Relaxed structures from a DFT study of vanadium (V, which isn't a vacancy) on C's site in SiC (P63mc)

They can include metastable forms and reference structures, such as a clean host or a free molecule. Learned potentials proposed many of the starting structures, and made any amorphous part.

A periodic cell (C47Si48V, charge +3), relaxed in DD-RSH-CAM:
96
Lattice="0 0 10.0772 9.2335 5.3309 0 0 10.6619 0" pbc="T T T"
Si 0.014 5.327 -0.001
Si 3.073 5.308 0
Si 6.16 10.655 0.002
V 7.98 6.042 1.372
C 1.603 2.697 1.889
C 0.017 5.299 1.889
C 3.107 5.338 1.887
C 6.184 5.322 1.887
C 1.506 7.993 1.872
C 4.591 7.996 1.881
C 7.702 7.954 1.885
C 6.149 10.606 1.889
C 3.052 10.665 1.874
C 7.685 13.233 1.889
C 4.64 13.307 1.888
Si 4.614 4.405 2.544
Si 1.574 4.459 2.534
Si 0.001 7.06 2.532
Si 3.067 7.104 2.529
Si 1.56 9.744 2.523
Si 4.603 9.76 2.529
Si 7.711 9.773 2.545
Si 3.105 12.436 2.533
Si 6.144 12.375 2.534
Si 6.061 7.145 2.6
Si 0.155 1.917 2.678
Si 7.639 14.879 2.674
C 1.55 4.431 4.418
C 4.625 4.428 4.423
C 0 7.082 4.417
C 3.079 7.096 4.41
C 6.154 7.093 4.449
C 7.698 9.749 4.424
C 1.523 9.767 4.393
C 4.614 9.754 4.411
C 3.086 12.428 4.418
C 6.157 12.41 4.419
C 0.025 1.785 4.495
C 7.685 15.056 4.491
Si 0.011 5.309 5.047
Si 3.083 5.322 5.044
Si 1.538 7.97 5.028
Si 6.153 10.639 5.045
Si 3.087 10.653 5.029
Si 4.628 13.305 5.047
Si 1.581 2.675 5.079
Si 6.146 5.309 5.073
Si 4.602 7.99 5.055
Si 7.696 7.992 5.074
Si 0.006 10.643 5.052
Si 7.694 13.264 5.077
C 1.563 2.66 6.944
C 0.01 5.311 6.929
C 3.09 5.313 6.926
C 1.554 7.973 6.908
C 4.62 7.98 6.931
C 0.021 10.634 6.935
C 3.093 10.638 6.909
C 6.164 10.638 6.927
C 4.626 13.307 6.929
C 7.698 13.287 6.942
C 6.166 5.312 6.959
C 7.704 7.974 6.96
Si 1.551 6.197 7.549
Si 4.613 6.208 7.548
Si 7.718 6.191 7.534
Si 0.015 8.832 7.516
Si 3.082 8.868 7.547
Si 6.151 8.872 7.548
Si 1.58 11.542 7.517
Si 4.63 11.529 7.55
Si 0.023 3.545 7.551
Si 3.101 3.543 7.566
Si 7.703 11.515 7.566
Si 6.162 14.179 7.55
C 0.024 3.55 9.449
C 1.552 6.194 9.448
C 4.598 6.215 9.445
C 0.023 8.807 9.407
C 3.083 8.868 9.447
C 6.139 8.883 9.445
C 1.605 11.548 9.408
C 4.634 11.53 9.449
C 6.158 14.177 9.448
C 3.092 3.538 9.461
C 7.703 6.2 9.478
C 7.703 11.525 9.461
Si 0.158 10.554 9.872
Si 6.063 5.266 9.994
Si 7.692 8.087 9.994
Si 1.558 2.654 10.071
Si 1.561 7.955 10.059
Si 4.61 7.986 10.069
Si 3.112 10.64 10.06
Si 4.614 13.294 10.076
Si 7.7 13.295 10.072

A periodic cell (C47Si48V, charge +2, net moment 1 μB), relaxed in DD-RSH-CAM:
96
Lattice="0 0 10.0772 9.2335 5.3309 0 0 10.6619 0" pbc="T T T"
Si 1.55 2.683 0.007
Si 4.613 2.666 0.011
Si 3.073 5.342 0.011
Si 0.01 5.356 0.012
Si 4.609 8.014 0.005
Si 6.156 10.682 0.013
Si 7.697 13.33 0.007
V 8.049 6.037 1.364
C 1.587 2.738 1.903
C 4.625 2.686 1.9
C 0 5.335 1.9
C 3.089 5.38 1.896
C 6.15 5.365 1.901
C 1.489 8.037 1.877
C 4.585 8.029 1.892
C 7.676 8.005 1.903
C 6.129 10.645 1.898
C 3.031 10.702 1.879
C 7.667 13.27 1.903
Si 3.088 1.812 2.536
Si 1.56 4.497 2.539
Si 4.607 4.456 2.549
Si 3.053 7.151 2.529
Si 1.472 9.825 2.489
Si 4.58 9.793 2.529
Si 6.13 12.413 2.539
Si 9.218 12.43 2.535
Si 6.077 7.164 2.596
Si 7.688 9.797 2.551
Si 0.132 1.944 2.699
Si 7.631 14.933 2.686
C 3.074 1.801 4.424
C 1.539 4.47 4.427
C 4.608 4.461 4.432
C 3.069 7.134 4.413
C 1.501 9.809 4.386
C 4.601 9.788 4.414
C 7.685 9.791 4.434
C 6.143 12.445 4.427
C 9.222 12.45 4.423
C 0.018 1.833 4.521
C 6.151 7.124 4.455
C 7.667 15.084 4.512
Si 1.528 8.015 5.021
Si 3.069 10.683 5.023
Si 1.569 2.714 5.088
Si 4.614 2.68 5.054
Si 6.134 5.341 5.079
Si 3.072 5.359 5.05
Si 9.223 5.351 5.058
Si 4.598 8.021 5.055
Si 7.686 8.031 5.082
Si 6.14 10.674 5.051
Si 9.232 10.678 5.054
Si 7.68 13.3 5.084
C 0.011 0.007 6.944
C 4.619 2.678 6.938
C 0.001 5.344 6.938
C 3.083 5.348 6.935
C 1.55 8.006 6.903
C 4.614 8.012 6.935
C 3.086 10.669 6.905
C 6.155 10.67 6.935
C 7.688 13.316 6.949
C 1.558 2.698 6.952
C 6.155 5.344 6.962
C 7.695 8.011 6.965
Si 1.577 0.915 7.515
Si 7.702 6.228 7.548
Si 0.009 8.859 7.513
Si 0.014 3.576 7.563
Si 3.094 3.577 7.578
Si 1.545 6.232 7.556
Si 4.609 6.241 7.561
Si 3.076 8.9 7.55
Si 6.146 8.902 7.561
Si 7.695 11.547 7.578
Si 4.622 11.561 7.557
Si 6.157 14.215 7.562
C 0.026 8.817 9.391
C 1.62 11.583 9.395
C 0.021 3.581 9.459
C 3.089 3.57 9.473
C 1.551 6.221 9.454
C 4.603 6.243 9.455
C 7.71 6.225 9.468
C 3.08 8.899 9.452
C 6.141 8.908 9.455
C 4.633 11.562 9.456
C 7.699 11.556 9.473
C 6.156 14.208 9.458
Si 0.184 10.565 9.848
Si 6.071 5.294 10.039
Si 7.697 8.111 10.034
Si 1.557 7.981 10.065
Si 3.111 10.674 10.068

A periodic cell (C47Si48V, charge +1, net moment 2 μB), relaxed in DD-RSH-CAM:
96
Lattice="0 0 10.0772 9.2335 5.3309 0 0 10.6619 0" pbc="T T T"
Si 4.604 2.662 0.004
Si 3.057 5.32 0.01
Si 1.522 7.978 0.001
Si 4.599 7.978 0.007
Si 7.665 7.995 0
Si 6.138 10.655 0.011
Si 9.207 10.657 0.008
V 1.031 11.225 1.435
C 1.52 2.643 1.906
C 3.091 5.293 1.893
C 6.206 5.351 1.868
C 1.561 7.903 1.897
C 4.594 7.994 1.895
C 7.62 8.064 1.894
C 3.06 10.646 1.912
C 9.221 10.644 1.895
C 6.135 10.695 1.895
C 4.621 13.329 1.887
C 7.738 13.365 1.87
Si 7.881 4.553 2.415
Si 1.532 4.429 2.534
Si 4.656 4.436 2.515
Si 3.094 7.051 2.528
Si 6.13 7.119 2.519
Si 4.612 9.775 2.537
Si 7.656 9.815 2.528
Si 9.231 12.414 2.522
Si 6.172 12.478 2.517
Si 3.105 1.792 2.575
Si 9.079 7.277 2.702
Si 1.639 9.541 2.745
C 1.539 4.439 4.424
C 4.623 4.434 4.402
C 7.735 4.466 4.354
C 0.003 7.1 4.416
C 3.082 7.09 4.42
C 6.149 7.113 4.412
C 4.618 9.775 4.427
C 7.683 9.786 4.418
C 3.067 12.431 4.447
C 6.154 12.449 4.405
C 9.207 7.153 4.528
C 1.572 9.722 4.559
Si 0.002 0.001 5.049
Si 4.622 2.668 5.044
Si 3.086 5.318 5.042
Si 6.168 5.326 4.996
Si 4.612 7.991 5.044
Si 6.152 10.675 5.043
Si 9.227 10.659 5.044
Si 7.698 13.342 5
Si 1.537 2.681 5.08
Si 1.549 7.939 5.093
Si 7.655 8.03 5.079
Si 3.097 10.653 5.09
C 4.605 2.66 6.931
C 3.064 5.313 6.931
C 6.131 5.316 6.883
C 9.207 5.32 6.938
C 4.601 7.989 6.932
C 7.658 8.018 6.939
C 6.135 10.663 6.932
C 9.219 10.653 6.932
C 7.672 13.319 6.889
C 1.526 2.66 6.96
C 1.536 7.955 6.951
C 3.068 10.657 6.968
Si 6.146 3.55 7.541
Si 4.6 6.207 7.547
Si 7.634 6.233 7.491
Si 7.677 11.545 7.549
Si 9.216 14.168 7.503
Si 1.517 0.879 7.558
Si 3.072 3.545 7.566
Si 1.527 6.19 7.578
Si 3.065 8.866 7.565
Si 6.126 8.891 7.574
Si 9.21 8.883 7.562
Si 4.608 11.553 7.568
C 6.14 3.547 9.444
C 4.579 6.208 9.446
C 7.572 6.249 9.355
C 7.668 11.532 9.448
C 9.198 14.129 9.376
C 1.491 0.861 9.456
C 3.065 3.542 9.461
C 1.519 6.199 9.47
C 3.062 8.861 9.457
C 6.126 8.885 9.467
C 9.203 8.881 9.457
C 4.604 11.551 9.462
Si 9.015 5.239 9.783
Si 1.51 2.702 10.057
Si 6.106 5.327 10.063
Si 3.103 10.621 10.051
Si 7.668 13.297 10.066

A periodic cell (C47Si48V, net moment 3 μB), relaxed in DD-RSH-CAM:
96
Lattice="0 0 10.0772 9.2335 5.3309 0 0 10.6619 0" pbc="T T T"
Si 4.598 2.655 0.004
Si 3.059 5.316 0.011
Si 1.512 7.982 0.009
Si 4.595 7.977 0.009
Si 7.668 7.982 0.008
Si 6.131 10.654 0.011
Si 9.205 10.654 0.009
V 1.013 0.584 1.48
C 1.514 2.666 1.912
C 4.617 2.666 1.887
C 3.104 5.29 1.894
C 6.221 5.352 1.868
C 1.569 7.867 1.901
C 4.593 7.993 1.896
C 7.598 8.088 1.9
C 3.064 10.642 1.912
C 9.218 10.644 1.896
C 6.131 10.706 1.895
C 7.744 13.374 1.869
Si 7.958 4.594 2.382
Si 1.538 4.431 2.529
Si 4.669 4.435 2.51
Si 3.097 7.043 2.528
Si 6.13 7.119 2.517
Si 4.605 9.78 2.529
Si 7.648 9.823 2.528
Si 9.23 12.412 2.518
Si 6.173 12.488 2.51
Si 3.091 1.786 2.577
Si 9.056 7.293 2.699
Si 1.609 9.526 2.701
C 7.744 4.471 4.343
C 1.542 4.447 4.424
C 4.627 4.435 4.402
C 0.003 7.101 4.414
C 3.086 7.089 4.421
C 6.151 7.114 4.413
C 4.621 9.775 4.423
C 7.682 9.79 4.421
C 6.154 12.452 4.402
C 3.065 1.77 4.451
C 9.204 7.168 4.535
C 1.576 9.718 4.537
Si 0.011 0.007 5.038
Si 4.62 2.668 5.043
Si 3.09 5.319 5.042
Si 6.179 5.325 4.991
Si 4.614 7.992 5.043
Si 6.151 10.678 5.042
Si 9.228 10.662 5.043
Si 7.7 13.351 4.991
Si 1.534 2.686 5.08
Si 1.551 7.945 5.085
Si 7.656 8.032 5.085
Si 3.093 10.648 5.08
C 4.604 2.658 6.93
C 3.067 5.312 6.931
C 6.136 5.315 6.881
C 9.214 5.319 6.929
C 1.535 7.953 6.945
C 4.601 7.989 6.932
C 7.655 8.015 6.945
C 6.133 10.662 6.932
C 9.219 10.652 6.932
C 7.67 13.319 6.882
C 1.526 2.66 6.96
C 3.066 10.654 6.96
Si 6.146 3.548 7.541
Si 4.604 6.205 7.547
Si 7.646 6.225 7.502
Si 7.676 11.547 7.548
Si 9.214 14.171 7.503
Si 1.518 0.876 7.569
Si 3.07 3.543 7.571
Si 1.527 6.191 7.579
Si 3.061 8.866 7.565
Si 6.125 8.889 7.578
Si 9.208 8.88 7.565
Si 4.603 11.549 7.571
C 6.136 3.543 9.444
C 4.583 6.206 9.446
C 7.589 6.234 9.361
C 7.665 11.528 9.446
C 9.193 14.118 9.361
C 1.499 0.866 9.454
C 3.059 3.539 9.463
C 1.519 6.196 9.469
C 3.055 8.856 9.457
C 6.125 8.88 9.469
C 9.197 8.881 9.458
C 4.594 11.542 9.463
Si 9.035 5.218 9.86
Si 1.497 2.687 10.061
Si 6.116 5.326 10.064
Si 3.075 10.616 10.061
Si 7.67 13.296 10.065

A periodic cell (C47Si48V, charge -1), relaxed in DD-RSH-CAM:
96
Lattice="0 0 10.0772 9.2335 5.3309 0 0 10.6619 0" pbc="T T T"
Si 1.5 2.656 0.009
Si 4.604 2.669 0.011
Si 3.058 5.319 0.014
Si 1.525 8.004 0.013
Si 4.608 7.986 0.01
Si 7.681 7.987 0.015
Si 6.144 10.666 0.017
Si 9.214 10.657 0.014
Si 7.686 13.321 0
V 0.9 11.043 1.453
C 1.54 2.651 1.901
C 0.001 5.321 1.899
C 3.099 5.297 1.895
C 6.212 5.35 1.867
C 1.577 7.921 1.906
C 4.609 7.993 1.895
C 7.63 8.073 1.903
C 3.091 10.644 1.911
C 6.146 10.699 1.898
C 4.619 13.325 1.89
C 7.743 13.363 1.875
Si 7.986 15.266 2.369
Si 1.543 4.412 2.521
Si 4.666 4.437 2.503
Si 0.007 7.1 2.519
Si 3.101 7.06 2.523
Si 6.148 7.115 2.51
Si 4.614 9.783 2.523
Si 7.669 9.813 2.524
Si 6.18 12.484 2.509
Si 9.125 7.218 2.64
Si 3.068 12.425 2.558
Si 1.677 9.579 2.793
C 1.549 4.447 4.419
C 4.63 4.433 4.395
C 0.016 7.109 4.42
C 3.097 7.09 4.422
C 6.16 7.113 4.408
C 4.639 9.776 4.424
C 7.695 9.796 4.417
C 3.07 12.425 4.444
C 6.163 12.454 4.405
C 7.744 15.13 4.351
C 9.216 7.166 4.506
C 1.609 9.708 4.607
Si 0.006 5.334 5.04
Si 3.096 5.317 5.036
Si 6.184 5.318 4.979
Si 4.629 7.994 5.039
Si 0.021 10.671 5.017
Si 6.165 10.681 5.04
Si 4.623 13.328 5.034
Si 7.707 13.361 4.995
Si 1.536 2.679 5.067
Si 1.568 7.939 5.106
Si 7.677 8.033 5.059
Si 3.118 10.652 5.099
C 4.61 2.663 6.927
C 3.069 5.316 6.931
C 6.128 5.316 6.865
C 9.214 5.332 6.918
C 4.61 7.994 6.931
C 7.664 8.03 6.921
C 6.144 10.671 6.933
C 9.228 10.657 6.934
C 7.682 13.325 6.892
C 1.533 2.663 6.951
C 1.544 7.954 6.964
C 3.083 10.662 6.971
Si 6.152 3.556 7.541
Si 4.608 6.209 7.547
Si 7.631 6.242 7.463
Si 9.225 14.189 7.51
Si 1.525 0.881 7.569
Si 3.073 3.545 7.575
Si 1.533 6.195 7.588
Si 3.073 8.873 7.571
Si 6.138 8.896 7.576
Si 9.218 8.881 7.565
Si 4.614 11.559 7.579
Si 7.687 11.554 7.554
C 7.532 6.279 9.3
C 6.145 3.555 9.443
C 4.578 6.213 9.444
C 1.518 11.536 9.433
C 7.679 11.545 9.45
C 9.21 14.172 9.381
C 3.06 3.544 9.465
C 1.521 6.212 9.477
C 3.073 8.869 9.46
C 6.137 8.897 9.468
C 9.211 8.882 9.459
C 4.608 11.559 9.468
Si 9 5.328 9.768
Si 6.113 5.337 10.067
Si 3.087 10.637 10.066

A periodic cell (C47Si48V, charge -1, net moment 2 μB), relaxed in DD-RSH-CAM with forces of up to 0.28 eV/Å left:
96
Lattice="0 0 10.0772 9.2335 5.3309 0 0 10.6619 0" pbc="T T T"
Si 3.067 5.316 0.013
Si 1.519 7.989 0.01
Si 4.603 7.982 0.009
Si 7.681 7.978 0.008
Si 6.14 10.657 0.013
Si 9.218 10.656 0.008
Si 4.607 13.318 0.007
V 0.928 11.196 1.527
C 1.525 2.678 1.913
C 4.62 2.669 1.888
C 3.111 5.292 1.896
C 6.221 5.356 1.867
C 1.582 7.862 1.895
C 4.602 7.997 1.894
C 7.599 8.1 1.893
C 3.081 10.647 1.909
C 6.138 10.71 1.896
C 9.225 10.65 1.894
C 7.749 13.368 1.867
Si 8.015 15.286 2.372
Si 1.541 4.429 2.528
Si 4.675 4.441 2.504
Si 3.106 7.048 2.525
Si 0.004 7.089 2.512
Si 6.14 7.117 2.507
Si 4.603 9.786 2.526
Si 7.657 9.826 2.523
Si 6.181 12.491 2.507
Si 3.084 1.781 2.562
Si 9.076 7.327 2.685
Si 1.653 9.523 2.695
C 3.069 1.774 4.445
C 4.635 4.438 4.399
C 1.55 4.452 4.424
C 7.744 4.47 4.356
C 0.01 7.107 4.413
C 3.097 7.092 4.421
C 6.162 7.117 4.408
C 4.631 9.779 4.422
C 7.689 9.796 4.418
C 6.159 12.457 4.402
C 9.213 7.177 4.528
C 1.59 9.72 4.535
Si 0.016 0.009 5.018
Si 4.622 2.671 5.038
Si 0.003 5.336 5.039
Si 3.099 5.321 5.038
Si 6.19 5.323 4.989
Si 4.627 7.997 5.038
Si 6.157 10.683 5.038
Si 7.704 13.36 4.99
Si 1.538 2.689 5.078
Si 1.561 7.951 5.083
Si 7.669 8.036 5.08
Si 3.1 10.651 5.077
C 4.609 2.661 6.929
C 3.074 5.315 6.929
C 6.138 5.318 6.881
C 9.223 5.325 6.912
C 1.543 7.957 6.945
C 4.609 7.993 6.93
C 7.664 8.021 6.941
C 6.143 10.667 6.93
C 9.226 10.656 6.929
C 7.677 13.32 6.882
C 1.533 2.665 6.959
C 3.074 10.657 6.957
Si 6.153 3.552 7.542
Si 4.611 6.209 7.55
Si 7.654 6.227 7.493
Si 9.22 14.18 7.501
Si 1.521 0.878 7.573
Si 3.076 3.545 7.574
Si 1.535 6.194 7.579
Si 3.068 8.871 7.568
Si 6.134 8.893 7.577
Si 9.217 8.884 7.569
Si 4.608 11.552 7.573
Si 7.685 11.551 7.551
C 7.597 6.239 9.346
C 4.591 6.209 9.446
C 1.518 11.537 9.44
C 7.675 11.531 9.447
C 9.206 14.125 9.355
C 6.145 14.208 9.444
C 3.067 3.538 9.466
C 1.532 6.198 9.466
C 3.063 8.867 9.46
C 6.135 8.884 9.466
C 9.211 8.882 9.46
C 4.603 11.545 9.463
Si 9.064 5.238 9.844
Si 1.508 2.668 10.075
Si 6.131 5.332 10.069
Si 3.068 10.635 10.074
Si 7.686 13.304 10.068

A periodic cell (C47Si48V, charge -2, net moment 1 μB), relaxed in DD-RSH-CAM with forces of up to 0.11 eV/Å left:
96
Lattice="0 0 10.0772 9.2335 5.3309 0 0 10.6619 0" pbc="T T T"
Si 1.489 2.66 0.017
Si 4.6 2.658 0.01
Si 3.063 5.315 0.016
Si 1.518 8.007 0.02
Si 4.609 7.982 0.012
Si 7.698 7.967 0.026
Si 6.14 10.658 0.017
Si 9.218 10.657 0.013
V 0.955 11.18 1.474
C 1.533 2.691 1.915
C 3.116 5.298 1.895
C 6.231 5.355 1.865
C 1.586 7.881 1.908
C 4.611 7.995 1.896
C 7.613 8.099 1.911
C 3.099 10.64 1.909
C 6.145 10.71 1.896
C 9.231 10.658 1.898
C 4.615 13.325 1.888
C 7.752 13.377 1.868
Si 8.048 15.304 2.343
Si 1.55 4.424 2.518
Si 4.678 4.437 2.499
Si 0.006 7.099 2.511
Si 3.109 7.055 2.522
Si 6.149 7.119 2.508
Si 4.609 9.789 2.517
Si 7.665 9.827 2.525
Si 6.182 12.494 2.499
Si 3.049 1.766 2.565
Si 9.109 7.275 2.666
Si 1.646 9.569 2.707
C 7.755 4.477 4.341
C 4.636 4.438 4.395
C 1.553 4.463 4.42
C 0.013 7.112 4.414
C 3.103 7.093 4.42
C 6.164 7.116 4.411
C 4.642 9.778 4.42
C 7.695 9.804 4.421
C 3.068 12.432 4.446
C 6.163 12.459 4.397
C 9.212 7.19 4.527
C 1.604 9.712 4.55
Si 0.032 0.02 5.001
Si 4.622 2.669 5.03
Si 0.008 5.341 5.04
Si 3.101 5.323 5.037
Si 6.197 5.321 4.977
Si 4.631 7.998 5.038
Si 6.163 10.686 5.037
Si 7.708 13.369 4.981
Si 1.536 2.693 5.07
Si 1.569 7.951 5.085
Si 7.675 8.042 5.074
Si 3.107 10.648 5.078
C 4.609 2.661 6.924
C 3.075 5.315 6.932
C 6.139 5.316 6.87
C 9.223 5.327 6.903
C 1.545 7.952 6.946
C 4.611 7.993 6.931
C 7.661 8.024 6.936
C 6.143 10.669 6.932
C 9.228 10.657 6.932
C 7.678 13.322 6.877
C 1.533 2.666 6.952
C 3.079 10.656 6.956
Si 6.153 3.553 7.539
Si 4.615 6.207 7.548
Si 7.653 6.229 7.484
Si 9.223 14.183 7.496
Si 3.074 3.541 7.579
Si 1.536 6.196 7.585
Si 3.069 8.871 7.568
Si 6.137 8.893 7.584
Si 9.217 8.881 7.568
Si 1.525 11.54 7.572
Si 4.608 11.554 7.576
Si 7.686 11.554 7.551
C 7.585 6.242 9.328
C 9.202 14.135 9.348
C 6.143 3.548 9.441
C 4.591 6.207 9.443
C 1.524 11.532 9.423
C 7.676 11.536 9.446
C 3.06 3.537 9.467
C 1.529 6.208 9.473
C 3.071 8.859 9.457
C 6.143 8.884 9.473
C 9.207 8.887 9.457
C 4.603 11.547 9.464
Si 9.06 5.262 9.833
Si 6.132 5.333 10.067
Si 3.072 10.625 10.075
Si 7.686 13.311 10.07

A periodic cell (C47Si48V, charge -3), relaxed in DD-RSH-CAM with forces of up to 0.11 eV/Å left:
96
Lattice="0 0 10.0772 9.2335 5.3309 0 0 10.6619 0" pbc="T T T"
Si 1.459 2.638 0.02
Si 4.584 2.646 0.011
Si 3.055 5.311 0.017
Si 7.711 7.945 0.038
Si 1.503 8.039 0.04
Si 4.601 7.982 0.015
Si 3.015 10.606 0.021
Si 6.126 10.652 0.017
Si 9.213 10.655 0.015
V 0.989 0.57 1.493
C 1.533 2.704 1.922
C 4.612 2.662 1.89
C 3.12 5.296 1.896
C 6.234 5.356 1.867
C 1.587 7.857 1.924
C 4.607 7.992 1.901
C 7.599 8.106 1.923
C 3.111 10.639 1.922
C 6.146 10.713 1.896
C 9.226 10.656 1.901
C 7.755 13.382 1.867
Si 8.073 15.32 2.332
Si 1.551 4.423 2.515
Si 4.679 4.435 2.497
Si 3.11 7.048 2.528
Si 0.004 7.094 2.513
Si 6.145 7.118 2.512
Si 4.606 9.794 2.516
Si 7.66 9.83 2.528
Si 6.18 12.495 2.495
Si 3.045 1.758 2.576
Si 9.105 7.297 2.66
Si 1.637 9.567 2.657
C 7.755 4.477 4.338
C 4.635 4.436 4.397
C 1.553 4.469 4.419
C 0.009 7.111 4.416
C 3.105 7.091 4.427
C 6.163 7.113 4.415
C 4.648 9.772 4.42
C 7.694 9.804 4.427
C 6.159 12.457 4.396
C 3.067 1.77 4.452
C 9.21 7.194 4.524
C 1.603 9.709 4.522
Si 4.618 2.666 5.034
Si 0.007 5.342 5.043
Si 3.1 5.323 5.042
Si 6.198 5.317 4.979
Si 4.631 7.996 5.043
Si 0.037 10.682 4.989
Si 6.16 10.684 5.041
Si 7.704 13.37 4.979
Si 1.534 2.697 5.066
Si 1.567 7.957 5.079
Si 7.674 8.04 5.079
Si 3.104 10.64 5.065
C 1.528 2.667 6.943
C 4.603 2.657 6.928
C 3.072 5.313 6.937
C 6.137 5.313 6.873
C 9.221 5.323 6.891
C 1.539 7.952 6.942
C 4.606 7.99 6.934
C 7.656 8.018 6.942
C 3.074 10.651 6.942
C 6.137 10.665 6.937
C 9.224 10.655 6.934
C 7.67 13.32 6.872
Si 6.147 3.548 7.543
Si 7.658 6.219 7.496
Si 9.216 14.183 7.496
Si 3.065 3.536 7.585
Si 1.531 6.199 7.593
Si 4.613 6.206 7.553
Si 3.062 8.872 7.572
Si 6.134 8.887 7.592
Si 9.214 8.876 7.572
Si 1.521 11.539 7.571
Si 4.595 11.547 7.585
Si 7.681 11.552 7.553
C 7.598 6.22 9.336
C 9.185 14.131 9.335
C 1.519 0.877 9.395
C 6.133 3.541 9.444
C 4.588 6.204 9.447
C 7.667 11.533 9.447
C 3.046 3.53 9.471
C 1.523 6.214 9.48
C 3.064 8.852 9.456
C 6.142 8.873 9.479
C 9.197 8.889 9.456
C 4.58 11.534 9.471
Si 9.101 15.915 9.882
Si 6.135 5.329 10.067
Si 7.681 13.31 10.066

A periodic cell (C47Si48V, charge +4, net moment 1 μB), relaxed in DD-RSH-CAM with forces of up to 0.10 eV/Å left:
96
Lattice="0 0 10.0772 9.2335 5.3309 0 0 10.6619 0" pbc="T T T"
Si 0.016 5.334 0.001
Si 3.072 5.309 0
Si 6.161 10.655 0.001
Si 4.61 13.29 0
V 7.913 6.07 1.379
C 1.611 2.702 1.883
C 0.017 5.3 1.89
C 3.107 5.338 1.887
C 6.174 5.322 1.89
C 1.507 7.99 1.878
C 4.585 8.001 1.881
C 7.702 7.955 1.888
C 6.151 10.605 1.889
C 3.057 10.664 1.879
C 7.684 13.225 1.886
C 4.64 13.305 1.889
Si 1.576 4.464 2.537
Si 0.002 7.058 2.538
Si 3.069 7.097 2.537
Si 4.611 9.762 2.536
Si 3.108 12.435 2.539
Si 6.141 12.372 2.538
Si 4.601 4.398 2.551
Si 6.035 7.158 2.619
Si 1.624 9.708 2.56
Si 7.711 9.786 2.552
Si 0.167 1.929 2.655
Si 7.636 14.864 2.657
C 1.551 4.429 4.418
C 4.626 4.426 4.426
C 0.002 7.081 4.42
C 3.08 7.093 4.416
C 7.7 9.748 4.426
C 1.532 9.761 4.409
C 4.617 9.754 4.416
C 3.088 12.425 4.42
C 6.159 12.409 4.42
C 0.025 1.776 4.474
C 6.151 7.094 4.455
C 7.692 15.058 4.476
Si 0.014 5.308 5.05
Si 3.083 5.319 5.048
Si 1.539 7.962 5.038
Si 0.009 10.641 5.045
Si 6.155 10.639 5.049
Si 3.095 10.655 5.038
Si 4.63 13.303 5.05
Si 1.584 2.673 5.071
Si 6.146 5.307 5.067
Si 4.598 7.992 5.064
Si 7.697 7.992 5.066
Si 7.696 13.261 5.072
C 1.561 2.661 6.941
C 0.01 5.312 6.93
C 3.089 5.312 6.928
C 1.554 7.973 6.918
C 4.618 7.981 6.936
C 0.018 10.637 6.945
C 3.094 10.639 6.918
C 6.165 10.639 6.929
C 4.626 13.305 6.929
C 7.697 13.289 6.942
C 6.163 5.309 6.956
C 7.705 7.978 6.956
Si 0.025 3.549 7.547
Si 4.609 6.209 7.545
Si 7.704 6.199 7.508
Si 0.012 8.824 7.51
Si 6.149 8.875 7.546
Si 1.587 11.55 7.508
Si 6.16 14.175 7.547
Si 3.103 3.544 7.563
Si 1.551 6.195 7.554
Si 3.083 8.868 7.553
Si 4.633 11.53 7.554
Si 7.704 11.513 7.565
C 0.029 3.556 9.447
C 4.601 6.215 9.443
C 0.017 8.809 9.427
C 6.142 8.879 9.444
C 1.606 11.556 9.424
C 6.156 14.169 9.447
C 3.095 3.54 9.458
C 1.553 6.199 9.452
C 7.716 6.192 9.491
C 3.083 8.868 9.452
C 4.631 11.527 9.453
C 7.704 11.524 9.46
Si 0.141 10.571 9.733
Si 6.044 5.247 9.989
Si 7.701 8.109 9.991
Si 1.562 2.669 10.071
Si 1.568 7.956 10.066
Si 4.612 7.985 10.069
Si 3.116 10.634 10.066
Si 7.69 13.287 10.074
